DFT results

We ran MS2 on GaZnNi₂Pd₂Hf₂ [P4̄m2] (1 + 1 superlattice) (remark: doubtful: it includes the strain energy of another functional's geometry) and found that its enthalpy of formation is -0.55 eV per atom.